Simulation summary

Pt3NiSi4 in Pm by PET-OMAD-S (machine-learned potential) → atomic volume 14.1 A^3/atom
ordered Mg0.25Zn0.75O in Amm2, no. 38, biaxially strained by -3.6% in the (010) plane, cell otherwise fixed by PBEsol → mean nearest-neighbor separation 1.894 Å, shortest Mg nearest-neighbour distance 1.881 Å, largest Mg–ligand distance in the first coordination shell 1.943 Å
Sc2CO in R-3m, +1.6% biaxial strain in the (0001) plane by MACE-MPA-0 (machine-learned potential) → atomic volume 12.4 A^3/atom
Ir4GeSi in P-6m2 by MACE-MPA-0 (machine-learned potential) → elastic stiffness constant C11 351.9 GPa, elastic stiffness constant C12 447.8 GPa, elastic stiffness constant C13 235.7 GPa, elastic stiffness constant C33 391.6 GPa, elastic stiffness constant C44 54.33 GPa